First-principles data

intermetallic MgCu4Bi [F-43m]
functional: PBEsol
mean density of states in a window of roughly ±0.4 eV centred on E_F: 0.303 states/eV per atom
G_Hill: 37.26 GPa
VRH Young's modulus: 100.1 GPa
elastic stiffness coefficient c11: 141.3 GPa
elastic stiffness coefficient c12: 88.36 GPa
elastic stiffness coefficient c44: 46.85 GPa

hafnium silicide Hf5Si4 [P4_12_12], arsenic incorporated on the silicon sublattice (site 1 of 2), 1 of 16 replaced
functional: PBEsol
substitution energy E_sub: -0.3 eV

europium gold arsenide EuAuAs [P6_3/mmc], phosphorus incorporated on the arsenic sublattice, 1 of 8 replaced
functional: r²SCAN
mean density of states in a window of roughly ±0.4 eV centred on E_F: 1.542 states/eV per atom
spin polarization near the Fermi level: 96.38 %
total magnetization of the cell: 55.9 μ_B
maximum site-projected spin moment: 6.909 μ_B

Ga7Te10 [R32], Pb substituting for Te (site 1 of 5), 1 in 20
functional: LDA
remark: doubtful: it includes the strain energy of another functional's geometry
substitution energy E_sub: 1.5 eV

BaRh2GeP, film with its surfaces parallel to the (100) planes, approximately 8 Å thick, with Ir on the outermost Rh sites
functional: GAM
mean density of states in a window of roughly ±0.2 eV centred on E_F: 0.572 states/eV per atom

RuB [P-6m2], Ag substituting for Ru, 1 in 18
functional: PBEsol
mean density of states in a window of roughly ±0.4 eV centred on E_F: 0.349 states/eV per atom

MgGeSbAs [I212121]
functional: LC-ωPBE
calculated band gap: 5.1 eV

tantalum molybdenum selenide TaMoSe4 [Pmma], two-dimensional structure, 2-layer-thick film
functional: HISS
mean density of states in a window of roughly ±0.2 eV centred on E_F: 0.361 states/eV per atom

VSe2H [R3m], two-dimensional structure, 5-layer-thick film
functional: HSE06+D3(BJ)
calculated band gap: 1.4 eV

mercury zinc telluride HgZn2Te3 [Imm2], (010) facet, film 13.2 angstroms in thickness
functional: vdW-DF3-opt2
CBM depth below vacuum: 4.3 eV

TlMnAsI6 (11-20) [P312], film 11.0 angstroms in thickness
functional: GAM
CBM depth below vacuum: 4.0 eV

Nb7Ir6 [R-3m], (10-11) surface, 4.5 Å film
functional: r²SCAN
mean density of states in a window of roughly ±0.2 eV centred on E_F: 1.345 states/eV per atom